Computed values

ωB97X-D3(BJ) predicts that the gas-phase protolysis MoHCp(CO)3 + HI → MoCpI(CO)3 + H2 has a Mo–I internuclear separation for the new bond in the first-listed product of 2.79 Å, a MBO(Mo–I) for the new bond in the first product of 0.98, a first product's Hirshfeld charge on molybdenum of 0.32 e, a bond length d_H-H (new bond in product 2) of 0.76 Å and a H–H Mayer bond order (newly formed bond, second product) of 1.00.